Simulation summary

InI, thin film exposing the (010) face, around 12 Å in thickness / DFT-PBEsol / VBM depth below vacuum 4.56 eV
WPBr, free-standing 2D crystal / DFT-PBEsol (remark: doubtful) / VBM depth below vacuum 3.19 eV
Bi2Te2Se [R3m], sheet, 1 layer / PBE+D3(BJ) (remark: doubtful) / VBM depth below vacuum 5.85 eV
Zr4S4TeSe3, sheet / DFT-r2SCAN / VBM depth below vacuum 5.86 eV
cubic Mg2Ge(111) surface, 11.0 Å thick film / HSE06+D3(BJ) / VBM depth below vacuum 3.52 eV
Bi2Se3, sheet / PBE+D3 / VBM depth below vacuum 6.06 eV
InSb3Te6, free-standing 2D crystal / DFT-PBEsol (remark: doubtful) / VBM depth below vacuum 4.90 eV
InGaO3 [R-3], (0001) surface, 4.7 Å film / DFT-PBEsol / VBM depth below vacuum 5.34 eV
α-SnO [P4/nmm], sheet, 4 layers / rev-vdW-DF2 / VBM depth below vacuum 4.45 eV [experiment: SnO (P4/nmm): ionisation energy = 4.65 eV (film, p-type, measured in air, photoelectron spectroscopy in air)]
antifluorite PtK2Cl6(111) surface, 5.8 Å thick film / DFT (LDA) / VBM depth below vacuum 6.67 eV
SnGeSi(010) surface [Cm], 4.2 Å thick hydrogen-passivated film / HSEsol / VBM depth below vacuum 5.46 eV
BiSeI(010) surface [Pnma], 6.3 Å thick film / HSE06@PBE / VBM depth below vacuum 6.08 eV [experiment: BiSeI (Pnma): ionisation energy = 6.3 eV (approximate; BiOI contamination observed on sample surface)]
AlInAsP(11-20) surface [P3m1], 8.2 Å thick film / DFT-PBE / VBM depth below vacuum 5.45 eV
α-cristobalite SiO2 [P41212], (001) surface, 15.8 Å film / HSE06@PBE / VBM depth below vacuum 9.47 eV [experiment: SiO2 (amorphous): ionisation energy = 9.4 eV]
ZnHgSSe(11-20) surface [P3m1], 6.1 Å thick film / DFT-HSE06 / VBM depth below vacuum 6.33 eV
W2MoS4Se2, sheet / DFT-r2SCAN / VBM depth below vacuum 5.77 eV